Computed values

crystal & system & functional & remark & result \\
\hline
amorphous indium gallium oxide with an atomic In:Ga ratio of 1:1 & In atom (neighbours O at 2.03, 2.06, 2.06 and 2.09 Å; nearest metal Ga at 3.25 Å; 2.54 Å from the defect) at interstitial H (charge 0; as H on metal; nearest metals In at 1.9 Å, Ga at 2.3 Å, In at 2.5 Å, Ga at 2.9 Å and In at 3.1 Å) & LAK on r²SCAN geometries & a learned potential made the glass; the structure isn't a minimum in HSE06; this form is never the stable one in HSE06 & net s spin on the atom (in its PAW sphere) -0.004 electrons; net p spin on the atom (in its PAW sphere) -0.005 electrons; net d spin on the atom (in its PAW sphere) -0.001 electrons \\
amorphous indium zinc oxide with an atomic In:Zn ratio of 1:5 & H atom (neighbours Zn at 1.67 Å (which has 4 O), Zn at 1.72 Å (3 O); nearest O at 2.33 and 2.37 Å) at interstitial H (charge 0; as H on metal; nearest metals Zn at 1.7 Å, Zn at 1.7 Å, Zn at 2.5 Å, Zn at 2.9 Å and Zn at 3.0 Å) & LAK on r²SCAN geometries & a learned potential made the glass; the structure isn't a minimum in HSE06; this form is never the stable one in HSE06 & net s spin on the atom (in its PAW sphere) 0.139 electrons \\
non-crystalline In–Ga–Zn oxide with [In]:[Ga]:[Zn] = 1:3:2 & Zn atom (neighbours O at 1.89, 2.03, 2.05 and 2.08 Å; nearest metal Ga at 3.01 Å; 4.73 Å from the defect) at an O vacancy (charge +1; the missing O was bonded to 3 Ga; nearest metals Ga at 1.7 Å, Ga at 1.7 Å, Zn at 3.1 Å, Ga at 3.3 Å and Zn at 3.3 Å) & LAK on r²SCAN geometries & a learned potential made the glass; this form is never the stable one in HSE06 & net s spin on the atom (in its PAW sphere) 0.003 electrons; net p spin on the atom (in its PAW sphere) 0.002 electrons; net d spin on the atom (in its PAW sphere) 0.001 electrons \\
low-density non-crystalline InGaZnO$_{4}$ (mass density 5.24 g/cm³) & O atom (neighbours In at 2.10 Å (which has 4 O), In at 2.12 Å (5 O), In at 2.16 Å (5 O); 2.36 Å from the defect) at interstitial H (charge 0; as H on metal; nearest metals In at 2.3 Å, Ga at 3.1 Å, In at 3.1 Å, Zn at 3.2 Å and In at 3.2 Å) & HSE06 on r²SCAN geometries & a learned potential made the glass; this form is never the stable one in HSE06 & net s spin on the atom (in its PAW sphere) 0.003 electrons; net p spin on the atom (in its PAW sphere) 0.050 electrons \\
non-crystalline In–Ga–Zn oxide with [In]:[Ga]:[Zn] = 2:1:2 & Zn atom (neighbours O at 1.93, 1.98 and 1.98 Å; nearest metal Ga at 2.85 Å; 1.85 Å from the defect) with the most spin in its sphere at an O vacancy (charge +1; the missing O was bonded to 1 In, 1 Ga and 1 Zn; nearest metals Zn at 1.8 Å, In at 1.9 Å, Ga at 2.4 Å, Zn at 3.0 Å and In at 3.3 Å) & r²SCAN & a learned potential made the glass; this form is never the stable one in HSE06 & net s spin on the atom (in its PAW sphere) 0.061 electrons; net p spin on the atom (in its PAW sphere) 0.054 electrons; net d spin on the atom (in its PAW sphere) 0.000 electrons \\
non-crystalline In–Ga–Zn oxide with [In]:[Ga]:[Zn] = 1:2:1 & H atom (neighbours In at 2.03 Å (which has 5 O); nearest O at 2.65 and 2.72 Å; H at 0.930 Å) at an O vacancy holding two H (charge +1; as H2; the missing O was bonded to 2 In, 1 Ga and 1 Zn; nearest metals Zn at 2.3 Å, In at 2.3 Å, In at 2.5 Å, Ga at 2.5 Å and In at 3.3 Å) & HSE06 on r²SCAN geometries & a learned potential made the glass; this form is never the stable one in HSE06 & net s spin on the atom (in its PAW sphere) 0.061 electrons \\
amorphous Ga-Zn oxide (Ga:Zn = 1:1) & Ga atom (neighbours O at 1.81, 1.85, 1.93 and 1.97 Å; nearest metal Ga at 3.07 Å; 2.13 Å from the defect) at an O vacancy (charge +1; the missing O was bonded to 1 Ga and 3 Zn; nearest metals Zn at 1.9 Å, Zn at 2.0 Å, Zn at 2.1 Å, Ga at 2.1 Å and Ga at 3.2 Å) & HSE06 on r²SCAN geometries & a learned potential made the glass; this form is never the stable one in HSE06 & net s spin on the atom (in its PAW sphere) 0.003 electrons; net p spin on the atom (in its PAW sphere) 0.003 electrons; net d spin on the atom (in its PAW sphere) 0.003 electrons \\
non-crystalline In–Ga–Zn oxide with [In]:[Ga]:[Zn] = 1:1:4 & O atom (neighbours Zn at 1.91 Å (which has 5 O), Zn at 1.96 Å (4 O), In at 2.06 Å (5 O); 2.45 Å from the defect) at interstitial H (charge 0; as H on metal; nearest metals Zn at 1.7 Å, Zn at 2.0 Å, Zn at 3.0 Å, Zn at 3.2 Å and In at 3.3 Å) & LAK on r²SCAN geometries & a learned potential made the glass; the structure isn't a minimum in HSE06; this form is never the stable one in HSE06 & net s spin on the atom (in its PAW sphere) 0.004 electrons; net p spin on the atom (in its PAW sphere) 0.073 electrons \\
amorphous gallium zinc oxide with an atomic Ga:Zn ratio of 5:1 & Ga atom (neighbours O at 1.82, 1.86, 1.87 and 1.95 Å; nearest metal Ga at 2.98 Å; 4.5 Å from the defect) at an O vacancy holding one H (charge 0; as H on metal; the missing O was bonded to 3 Ga; nearest metals Ga at 1.5 Å, Ga at 1.8 Å, Ga at 2.1 Å, Ga at 3.2 Å and Ga at 3.7 Å) & r²SCAN & a learned potential made the glass; this form is never the stable one in HSE06 & net s spin on the atom (in its PAW sphere) 0.003 electrons; net p spin on the atom (in its PAW sphere) 0.003 electrons; net d spin on the atom (in its PAW sphere) 0.001 electrons \\
amorphous indium zinc oxide with an atomic In:Zn ratio of 1:1 & O atom (neighbours Zn at 2.10 Å (which has 4 O), In at 2.11 Å (5 O), In at 2.16 Å (6 O), In at 2.25 Å (5 O); 2.43 Å from the defect) at interstitial H (charge 0; as H on metal; nearest metals Zn at 1.8 Å, Zn at 1.8 Å, In at 2.9 Å, In at 3.0 Å and Zn at 3.2 Å) & HSE06 on r²SCAN geometries & a learned potential made the glass; the structure isn't a minimum in HSE06; this form is never the stable one in HSE06 & net s spin on the atom (in its PAW sphere) 0.004 electrons; net p spin on the atom (in its PAW sphere) 0.080 electrons \\
amorphous indium gallium oxide with an atomic In:Ga ratio of 1:2 & In atom (neighbours O at 2.08, 2.09, 2.23, 2.28, 2.30 and 2.38 Å; nearest metal In at 3.03 Å; 4.56 Å from the defect) at an O vacancy (charge +1; the missing O was bonded to 2 In and 1 Ga; nearest metals Ga at 1.9 Å, In at 2.7 Å, Ga at 3.0 Å, Ga at 3.2 Å and In at 3.2 Å) & HSE06 on r²SCAN geometries & a learned potential made the glass; it may ionize in a larger cell; this form is never the stable one in HSE06 & net s spin on the atom (in its PAW sphere) 0.003 electrons; net p spin on the atom (in its PAW sphere) 0.000 electrons; net d spin on the atom (in its PAW sphere) 0.000 electrons \\
amorphous Ga-Zn oxide (Ga:Zn = 1:5) & Zn atom (neighbours O at 1.89, 1.93, 1.94 and 2.02 Å; nearest metal Ga at 2.95 Å; 3.18 Å from the defect) at an O vacancy (charge +1; the missing O was bonded to 2 Ga and 1 Zn; nearest metals Ga at 1.4 Å, Ga at 1.7 Å, Zn at 2.6 Å, Zn at 3.1 Å and Zn at 3.2 Å) & r²SCAN & a learned potential made the glass; the structure isn't a minimum in HSE06; this form is never the stable one in HSE06 & net s spin on the atom (in its PAW sphere) -0.001 electrons; net p spin on the atom (in its PAW sphere) -0.001 electrons; net d spin on the atom (in its PAW sphere) 0.001 electrons \\
non-crystalline In–Ga–Zn oxide with [In]:[Ga]:[Zn] = 2:3:1 & Ga atom (neighbours O at 1.84, 1.85 and 1.96 Å; nearest metal Ga at 2.88 Å; 1.8 Å from the defect) with the most spin in its sphere at an O vacancy (charge +1; the missing O was bonded to 1 In and 2 Ga; nearest metals Ga at 1.8 Å, In at 2.3 Å, Ga at 2.6 Å, Ga at 3.4 Å and Ga at 3.8 Å) & LAK on r²SCAN geometries & a learned potential made the glass; this form is never the stable one in HSE06 & net s spin on the atom (in its PAW sphere) 0.128 electrons; net p spin on the atom (in its PAW sphere) 0.097 electrons; net d spin on the atom (in its PAW sphere) 0.002 electrons \\
amorphous indium gallium oxide with an atomic In:Ga ratio of 1:5 & O atom (neighbours Ga at 1.88 Å (which has 3 O), Ga at 1.89 Å (4 O), In at 2.19 Å (5 O); 2.31 Å from the defect) at an O vacancy holding one H (charge 0; as H on metal; the missing O was bonded to 1 In and 3 Ga; nearest metals Ga at 1.9 Å, Ga at 2.1 Å, In at 2.3 Å, Ga at 2.3 Å and In at 3.5 Å) & r²SCAN & a learned potential made the glass; it may ionize in a larger cell; this form is never the stable one in HSE06 & net s spin on the atom (in its PAW sphere) 0.008 electrons; net p spin on the atom (in its PAW sphere) 0.040 electrons \\
non-crystalline In–Ga–Zn oxide with [In]:[Ga]:[Zn] = 3:2:1 & In atom (neighbours O at 2.10, 2.11, 2.12, 2.14 and 2.23 Å; nearest metal Ga at 3.05 Å; 2.47 Å from the defect) at interstitial H (charge 0; as H on metal; nearest metals Ga at 1.9 Å, In at 2.4 Å, In at 2.5 Å, In at 2.6 Å and Ga at 2.9 Å) & LAK on r²SCAN geometries & a learned potential made the glass; this form is never the stable one in HSE06 & net s spin on the atom (in its PAW sphere) -0.005 electrons; net p spin on the atom (in its PAW sphere) -0.005 electrons; net d spin on the atom (in its PAW sphere) 0.001 electrons \\
amorphous In-Ga-Zn oxide (In:Ga:Zn = 3:1:1) & Ga atom (neighbours O at 1.85, 1.87 and 1.88 Å; nearest metal In at 3.25 Å; 1.88 Å from the defect) with the most spin in its sphere at an O vacancy (charge +1; the missing O was bonded to 2 In and 1 Ga; nearest metals Ga at 1.9 Å, In at 2.2 Å, In at 2.6 Å, In at 3.5 Å and In at 3.7 Å) & r²SCAN & a learned potential made the glass; it may ionize in a larger cell; this form is never the stable one in HSE06 & net s spin on the atom (in its PAW sphere) 0.114 electrons; net p spin on the atom (in its PAW sphere) 0.077 electrons; net d spin on the atom (in its PAW sphere) 0.003 electrons \\
amorphous Ga2O3 & Ga atom (neighbours O at 1.87, 1.87, 1.89 and 1.92 Å; nearest metal Ga at 2.90 Å; 3.04 Å from the defect) at an O vacancy holding one H (charge 0; as H on metal; the missing O was bonded to 3 Ga; nearest metals Ga at 1.9 Å, Ga at 2.0 Å, Ga at 3.0 Å, Ga at 3.0 Å and Ga at 3.0 Å) & r²SCAN & a learned potential made the glass; this form is never the stable one in HSE06 & net s spin on the atom (in its PAW sphere) 0.002 electrons; net p spin on the atom (in its PAW sphere) -0.001 electrons; net d spin on the atom (in its PAW sphere) 0.001 electrons \\
non-crystalline In–Ga–Zn oxide with [In]:[Ga]:[Zn] = 4:1:1 & In atom (neighbours O at 2.09, 2.10, 2.16, 2.17 and 2.18 Å; nearest metal Zn at 2.94 Å; 3.63 Å from the defect) at interstitial H (charge 0; as H on metal; nearest metals Zn at 1.7 Å, In at 2.5 Å, In at 2.7 Å, Zn at 2.9 Å and In at 3.1 Å) & LAK on r²SCAN geometries & a learned potential made the glass; the structure isn't a minimum in HSE06; this form is never the stable one in HSE06 & net s spin on the atom (in its PAW sphere) -0.002 electrons; net p spin on the atom (in its PAW sphere) -0.001 electrons; net d spin on the atom (in its PAW sphere) 0.000 electrons \\
non-crystalline In–Ga–Zn oxide with [In]:[Ga]:[Zn] = 3:1:2 & Zn atom (neighbours O at 1.83, 1.89 and 2.00 Å; H at 1.69 Å; nearest metal Zn at 2.65 Å; 1.69 Å from the defect) at an O vacancy holding two H (charge +1; as two H on metals; the missing O was bonded to 2 In, 1 Ga and 1 Zn; nearest metals In at 2.1 Å, In at 2.1 Å, Ga at 2.3 Å, Zn at 2.8 Å and Ga at 3.3 Å) & r²SCAN & a learned potential made the glass; this form is never the stable one in HSE06 & net s spin on the atom (in its PAW sphere) -0.014 electrons; net p spin on the atom (in its PAW sphere) 0.017 electrons; net d spin on the atom (in its PAW sphere) 0.090 electrons \\
non-crystalline In–Ga–Zn oxide with [In]:[Ga]:[Zn] = 2:1:3 & Zn atom (neighbours O at 1.86, 1.91 and 1.99 Å; H at 1.71 Å; nearest metal Zn at 2.69 Å; 1.71 Å from the defect) at interstitial H (charge 0; as H on metal; nearest metals Zn at 1.7 Å, Zn at 1.8 Å, Zn at 2.1 Å, Zn at 3.5 Å and Ga at 3.5 Å) & r²SCAN & a learned potential made the glass; the structure isn't a minimum in HSE06; this form is never the stable one in HSE06 & net s spin on the atom (in its PAW sphere) -0.005 electrons; net p spin on the atom (in its PAW sphere) 0.012 electrons; net d spin on the atom (in its PAW sphere) 0.042 electrons \\
amorphous gallium zinc oxide with an atomic Ga:Zn ratio of 2:1 & O atom (neighbours Ga at 1.91 Å (which has 4 O), Ga at 1.94 Å (4 O), Ga at 1.96 Å (4 O); 2.22 Å from the defect) at an O vacancy (charge +1; the missing O was bonded to 3 Ga; nearest metals Ga at 1.6 Å, Ga at 1.8 Å, Ga at 1.9 Å, Ga at 3.3 Å and Zn at 3.5 Å) & r²SCAN & a learned potential made the glass; it may ionize in a larger cell; this form is never the stable one in HSE06 & net s spin on the atom (in its PAW sphere) 0.013 electrons; net p spin on the atom (in its PAW sphere) 0.044 electrons \\